| Crystal | Case | Method | Remark | Result |
|---|---|---|---|---|
| pristine (0001) facet of Co | ordered monolayer of the alkyne C8H6 (R-C≡CH → RCC* + ½ H2, R = phenyl), 3.81 molecules per square nanometre, with 2 in the computational cell | rev-vdW-DF2 | this kind of calculation missed its lab check; such changes were mostly too negative | work function shift relative to the uncoated surface -1.15 eV |
| bare wurtzite ZnO(10-10) | ordered monolayer of the carboxylic acid C12H24O3 (R-COOH → RCOO* + H*, R = 11-hydroxyundecyl, H* on a surface anion), 4.47 molecules per nm², 3 per cell | rev-vdW-DF2 | this kind of calculation missed its lab check; such changes were mostly too negative | surface-dipole contribution to the work function change on coating (vacuum-level step, no band bending) -0.90 eV |
| unmodified GaN (10-10) surface | ordered monolayer of the sulfonic acid C12H26O3S (R-SO3H → RSO3* + H*, R = dodecyl, H* on a surface anion), 3.04 molecules per square nanometre, with 1 in the computational cell | r2SCAN+rVV10 on rev-vdW-DF2 geometries | this kind of calculation missed its lab check; such changes were mostly too negative | surface-dipole contribution to the work function change on coating (vacuum-level step, no band bending) -0.33 eV |
| bare monoclinic ZrO2(001) | ordered monolayer of the sulfonic acid C12H26O3S (R-SO3H → RSO3* + H*, R = dodecyl, H* on a surface anion), 2.48 molecules per nm², 2 per cell | optB88-vdW on rev-vdW-DF2 geometries | this kind of calculation missed its lab check; such changes were mostly too negative; the surface may rebuild to a lower form; includes a rearrangement of the surface | surface-dipole contribution to the work function change on coating (vacuum-level step, no band bending) -1.04 eV |